Calculated properties

Crystal, System, Functional, Nearest-neighbor Ce-P distance (charge state +1) [Å], Magnitude of the Ce displacement from its lattice site for defect charge +1 [Å], Nearest-neighbor Ce-P distance (charge state 0) [Å], Magnitude of the Ce displacement from its lattice site for defect charge 0 [Å]
cubic GaP, Ce_Ga, HSE06 hybrid DFT, 2.65, 0.90, 2.63, 0.98